{"formula": "monoclinic Na3Sn4S8", "sg": "C2/m", "xc": "r2SCAN+rVV10", "ωp,a [eV]": 3.09, "ωp,b [eV]": 2.81, "ωp,c [eV]": 1.62, "maximum plasma frequency over all directions [eV]": 3.09}
{"formula": "orthorhombic TlPb2Se3", "sg": "Immm", "xc": "r2SCAN+rVV10", "ωp,a [eV]": 2.54, "ωp,b [eV]": 3.66, "ωp,c [eV]": 2.65, "maximum plasma frequency over all directions [eV]": 3.66}
{"formula": "orthorhombic Y2Ir2Sn", "sg": "Immm", "xc": "r2SCAN+rVV10", "ωp,a [eV]": 4.88, "ωp,b [eV]": 3.15, "ωp,c [eV]": 3.54, "maximum plasma frequency over all directions [eV]": 4.88}
{"formula": "trigonal Cs3KHg2F9", "sg": "P-3m1", "xc": "r2SCAN+rVV10", "ωp,a [eV]": 0.65, "ωp,b [eV]": 0.65, "ωp,c [eV]": 0.34, "maximum plasma frequency over all directions [eV]": 0.65}
{"formula": "monoclinic BaBi2", "sg": "P2_1/m", "xc": "r2SCAN+rVV10", "ωp,a [eV]": 1.34, "ωp,b [eV]": 1.89, "ωp,c [eV]": 0.96, "maximum plasma frequency over all directions [eV]": 1.89}
{"formula": "orthorhombic LuMnSi", "sg": "Pnma", "xc": "r2SCAN+rVV10", "ωp,a [eV]": 1.97, "ωp,b [eV]": 2.40, "ωp,c [eV]": 1.90, "maximum plasma frequency over all directions [eV]": 2.40, "majority-spin plasma frequency squared minus minority-spin plasma frequency squared [eV²]": 0}
{"formula": "tetragonal NaSn3Se4", "sg": "I4/mmm", "xc": "r2SCAN+rVV10", "ωp,a [eV]": 3.60, "ωp,b [eV]": 3.60, "ωp,c [eV]": 2.18, "maximum plasma frequency over all directions [eV]": 3.60}
{"formula": "monoclinic Bi3Sb2Te2", "sg": "C2/m", "xc": "r2SCAN+rVV10", "ωp,a [eV]": 3.24, "ωp,b [eV]": 2.40, "ωp,c [eV]": 4.21, "maximum plasma frequency over all directions [eV]": 4.77}
{"formula": "orthorhombic Y5Si2Bi2", "sg": "Cmce", "xc": "r2SCAN+rVV10", "ωp,a [eV]": 1.20, "ωp,b [eV]": 2.17, "ωp,c [eV]": 2.06, "maximum plasma frequency over all directions [eV]": 2.17}
{"formula": "cubic Cs2HgAsBr6", "sg": "Fm-3m", "xc": "r2SCAN+rVV10", "ωp,a [eV]": 2.74, "ωp,b [eV]": 2.74, "ωp,c [eV]": 2.74, "maximum plasma frequency over all directions [eV]": 2.74}
{"formula": "hexagonal NbBe2", "sg": "P6_3/mmc", "xc": "r2SCAN+rVV10", "ωp,a [eV]": 3.14, "ωp,b [eV]": 3.14, "ωp,c [eV]": 3.84, "maximum plasma frequency over all directions [eV]": 3.84}
{"formula": "Sb3Te2S2", "sg": "C2/m", "xc": "r2SCAN+rVV10", "ωp,a [eV]": 3.44, "ωp,b [eV]": 5.47, "ωp,c [eV]": 2.00, "maximum plasma frequency over all directions [eV]": 5.47}
{"formula": "SnAsSe3", "sg": "R3m", "xc": "r2SCAN+rVV10", "ωp,a [eV]": 3.22, "ωp,b [eV]": 3.22, "ωp,c [eV]": 2.72, "maximum plasma frequency over all directions [eV]": 3.22}
{"formula": "orthorhombic ZrMnAl", "sg": "Amm2", "xc": "r2SCAN+rVV10", "ωp,a [eV]": 1.79, "ωp,b [eV]": 2.29, "ωp,c [eV]": 2.20, "maximum plasma frequency over all directions [eV]": 2.29, "majority-spin plasma frequency squared minus minority-spin plasma frequency squared [eV²]": 1.6}
{"formula": "Sc2HfSe4", "sg": "Cmmm", "xc": "r2SCAN+rVV10", "ωp,a [eV]": 3.48, "ωp,b [eV]": 3.88, "ωp,c [eV]": 4.12, "maximum plasma frequency over all directions [eV]": 4.12}
{"formula": "cubic Zr2RhCu", "sg": "Fm-3m", "xc": "r2SCAN+rVV10", "ωp,a [eV]": 5.02, "ωp,b [eV]": 5.02, "ωp,c [eV]": 5.02, "maximum plasma frequency over all directions [eV]": 5.02}
{"formula": "tetragonal Ca3Pd2", "sg": "I4/mmm", "xc": "r2SCAN+rVV10", "ωp,a [eV]": 3.65, "ωp,b [eV]": 3.65, "ωp,c [eV]": 4.43, "maximum plasma frequency over all directions [eV]": 4.43}
{"formula": "orthorhombic Ta3AlC", "sg": "Cmcm", "xc": "r2SCAN+rVV10", "ωp,a [eV]": 4.12, "ωp,b [eV]": 2.37, "ωp,c [eV]": 4.11, "maximum plasma frequency over all directions [eV]": 4.12}
{"formula": "Bi4Sb3Te", "sg": "Pm", "xc": "r2SCAN+rVV10", "ωp,a [eV]": 4.29, "ωp,b [eV]": 4.74, "ωp,c [eV]": 5.96, "maximum plasma frequency over all directions [eV]": 6.05}
{"formula": "PTeO5", "sg": "Pnma", "xc": "r2SCAN", "ωp,a [eV]": 3.80, "ωp,b [eV]": 2.03, "ωp,c [eV]": 0.36}
{"formula": "rhombohedral GeSb3Se6", "sg": "R3", "xc": "r2SCAN+rVV10", "ωp,a [eV]": 1.76, "ωp,b [eV]": 1.76, "ωp,c [eV]": 1.16, "maximum plasma frequency over all directions [eV]": 1.76}
{"formula": "monoclinic Tc3Tl2S2", "sg": "C2/m", "xc": "r2SCAN+rVV10", "ωp,a [eV]": 2.40, "ωp,b [eV]": 3.15, "ωp,c [eV]": 1.32, "maximum plasma frequency over all directions [eV]": 3.15}
{"formula": "AsTe", "sg": "Fm-3m", "xc": "r2SCAN+rVV10", "ωp,a [eV]": 11.47, "ωp,b [eV]": 11.47, "ωp,c [eV]": 11.47, "maximum plasma frequency over all directions [eV]": 11.47}
{"formula": "hexagonal PbTa3S6", "sg": "P6_3/mcm", "xc": "r2SCAN+rVV10", "ωp,a [eV]": 2.79, "ωp,b [eV]": 2.79, "ωp,c [eV]": 0.62, "maximum plasma frequency over all directions [eV]": 2.79}
{"formula": "CeMg2Si2-type BaPd2As2", "xc": "r2SCAN+rVV10", "ωp,a [eV]": 4.69, "ωp,b [eV]": 4.69, "ωp,c [eV]": 3.03, "maximum plasma frequency over all directions [eV]": 4.69}
{"formula": "monoclinic InZr2Se4", "sg": "P2/m", "xc": "r2SCAN+rVV10", "ωp,a [eV]": 3.05, "ωp,b [eV]": 3.43, "ωp,c [eV]": 1.44, "maximum plasma frequency over all directions [eV]": 3.43}
{"formula": "monoclinic Sc3Se2S2", "sg": "C2/m", "xc": "r2SCAN+rVV10", "ωp,a [eV]": 2.66, "ωp,b [eV]": 3.82, "ωp,c [eV]": 2.92, "maximum plasma frequency over all directions [eV]": 3.82}
{"formula": "MoPt2", "sg": "Immm", "xc": "r2SCAN+rVV10", "ωp,a [eV]": 8.01, "ωp,b [eV]": 5.17, "ωp,c [eV]": 4.41, "maximum plasma frequency over all directions [eV]": 8.01}
{"formula": "tetragonal GaSnBi", "sg": "I4mm", "xc": "r2SCAN+rVV10", "ωp,a [eV]": 9.78, "ωp,b [eV]": 9.78, "ωp,c [eV]": 7.19, "maximum plasma frequency over all directions [eV]": 9.78}
{"formula": "CsCl-type MgRh", "xc": "r2SCAN+rVV10", "ωp,a [eV]": 7.25, "ωp,b [eV]": 7.25, "ωp,c [eV]": 7.25, "maximum plasma frequency over all directions [eV]": 7.25}
{"formula": "Rh3Pb2S2", "sg": "R-3m", "xc": "r2SCAN+rVV10", "ωp,a [eV]": 2.85, "ωp,b [eV]": 2.85, "ωp,c [eV]": 2.79, "maximum plasma frequency over all directions [eV]": 2.85}
{"formula": "orthorhombic AgAsSe", "sg": "Pnma", "xc": "r2SCAN+rVV10", "ωp,a [eV]": 0.52, "ωp,b [eV]": 1.48, "ωp,c [eV]": 0.62, "maximum plasma frequency over all directions [eV]": 1.48}